When In6HgTe4 in P-1 is calculated with MACE-MPA-0 (machine-learned potential), the ΔH$_{f}$ is -0.21 eV atom⁻¹.
When CaCdP$_{2}$Sr in Cmc2$_{1}$, #36 is calculated with PET-OMat-S (machine-learned potential), the ΔH$_{f}$ is -0.94 eV atom⁻¹.
When Cd2Sn4Se5S in Cmmm is calculated with hybrid DFT (HSE06) (remark: doubtful: it includes the strain energy of another functional's geometry), the ΔH$_{f}$ is -0.44 eV atom⁻¹.
We ran DFT (LDA) on AlAs$_{10}$GaIn$_{8}$ in Cm, #8 (remark: doubtful: it includes the strain energy of another functional's geometry) and found that its ΔH$_{f}$ is -0.23 eV atom⁻¹.
When BaMgAu2 in R-3m is calculated with MACE-MPA-0 (machine-learned potential), the ΔH$_{f}$ is -0.66 eV atom⁻¹.
We ran hybrid DFT (HSE06) on S$_{2}$SnSr in Pmn2$_{1}$, #31 (remark: doubtful: it includes the strain energy of another functional's geometry) and found that its ΔH$_{f}$ is -1.30 eV atom⁻¹.
We ran DFT (LDA) on ordered Hf$_{0.75}$Zr$_{0.25}$O$_{2}$ in Pm, #6 (remark: doubtful: it includes the strain energy of another functional's geometry) and found that its ΔH$_{f}$ is -3.98 eV atom⁻¹.
We ran DFT (PBEsol) on AuCu$_{3}$Pd in Cm, #8 and found that its ΔH$_{f}$ is -0.08 eV atom⁻¹.
When HgMgSeTe in Pm, #6 is calculated with PET-OMAD-S (machine-learned potential), the ΔH$_{f}$ is -0.57 eV atom⁻¹.
We ran DFT (PBEsol) on BaCa$_{2}$Mg$_{9}$ in R$\bar{3}$m, #166 and found that its ΔH$_{f}$ is -0.10 eV atom⁻¹.
We ran DFT (LDA) on ilmenite-type ZnSnO3 in R-3 (remark: doubtful: it includes the strain energy of another functional's geometry) and found that its ΔH$_{f}$ is -1.72 eV atom⁻¹.
We ran MACE-MPA-0 (machine-learned potential) on Al$_{2}$AsGa$_{2}$In$_{2}$Sb$_{5}$ in P1, #1 and found that its ΔH$_{f}$ is -0.17 eV atom⁻¹.
When Ca$_{2}$Hf$_{3}$Ir$_{4}$Zr in C222, #21 is calculated with hybrid DFT (HSE06) (remark: doubtful: it includes the strain energy of another functional's geometry), the ΔH$_{f}$ is -0.85 eV atom⁻¹.
When Nb$_{2}$Ni in I4/mcm, #140 is calculated with DFT (LDA) (remark: doubtful: it includes the strain energy of another functional's geometry), the ΔH$_{f}$ is -0.16 eV atom⁻¹.
When Ag$_{2}$Cl$_{6}$MnPb in R$\bar{3}$, #148 is calculated with r²SCAN+rVV10 (remark: doubtful: it includes the strain energy of another functional's geometry), the ΔH$_{f}$ is -1.16 eV atom⁻¹.
When MoNi$_{2}$Si$_{3}$ in R3m, #160 is calculated with MACE-MPA-0 (machine-learned potential), the ΔH$_{f}$ is -0.19 eV atom⁻¹.
We ran r²SCAN+rVV10 on Ge$_{4}$S$_{3}$Sn$_{3}$Te$_{4}$ in Cm, #8 and found that its ΔH$_{f}$ is -0.21 eV atom⁻¹.
We ran DFT (LDA) on BeHfSi in P6$_{3}$/mmc, #194 (remark: doubtful: it includes the strain energy of another functional's geometry) and found that its ΔH$_{f}$ is -0.70 eV atom⁻¹.
When ordered Cs$_{0.2}$Rb$_{0.8}$I in Immm, #71 is calculated with DFT (PBEsol), the ΔH$_{f}$ is -1.66 eV atom⁻¹.
When tolovkite (IrSSb) is calculated with DFT (PBEsol), the ΔH$_{f}$ is -0.55 eV atom⁻¹.
When In$_{2}$OY$_{4}$ in P2$_{1}$/m, #11 is calculated with DFT (PBEsol), the ΔH$_{f}$ is -1.20 eV atom⁻¹.
We ran rVV10 on a 2D sheet of HfSeTe$_{3}$Zr in Cm, #8 (1 monolayer) and found that its ΔH$_{f}$ is -0.80 eV atom⁻¹.
When Ni$_{2}$Si$_{2}$Ti in I4/mmm, #139 is calculated with SevenNet-0 (machine-learned potential), the ΔH$_{f}$ is -0.66 eV atom⁻¹.
We ran HSE06+D3(BJ) on a 2D sheet of HfSe$_{2}$Te$_{2}$Ti in Cm, #8 (1 monolayer) (remark: doubtful: it includes the strain energy of another functional's geometry) and found that its ΔH$_{f}$ is -0.95 eV atom⁻¹.
We ran DFT (LDA) on Ba$_{2}$Ga$_{2}$Pd in C2/m, #12 (remark: doubtful: it includes the strain energy of another functional's geometry) and found that its ΔH$_{f}$ is -0.56 eV atom⁻¹.
We ran WC on Al$_{5}$Ni$_{4}$Ru in C2/m, #12 (remark: doubtful: it includes the strain energy of another functional's geometry) and found that its ΔH$_{f}$ is -0.67 eV atom⁻¹.
We ran N12 on ordered PbSe$_{0.4}$Te$_{0.6}$ in I4/mmm, #139 (remark: doubtful: it includes the strain energy of another functional's geometry) and found that its ΔH$_{f}$ is -0.36 eV atom⁻¹.
When BiSb$_{3}$Se$_{4}$Te$_{2}$ in Cm, #8 is calculated with DFT (LDA) (remark: doubtful: it includes the strain energy of another functional's geometry), the ΔH$_{f}$ is -0.17 eV atom⁻¹.
We ran r²SCAN+rVV10+SOC on a 2D sheet of AsBrCdHg in Pmma, #51 (1 monolayer) (remark: doubtful: it includes the strain energy of another functional's geometry) and found that its ΔH$_{f}$ is -0.42 eV atom⁻¹.
When Mg3Zn2SSe4 in C2 is calculated with DFT (PBEsol), the ΔH$_{f}$ is -1.02 eV atom⁻¹.
We ran hybrid DFT (HSE06) on Al$_{4}$O$_{12}$Ti$_{3}$ in R$\bar{3}$, #148 and found that its ΔH$_{f}$ is -3.15 eV atom⁻¹.
When CdSe$_{2}$Te$_{2}$Zn$_{3}$ in R3m, #160 is calculated with DFT (r2SCAN), the ΔH$_{f}$ is -0.67 eV atom⁻¹.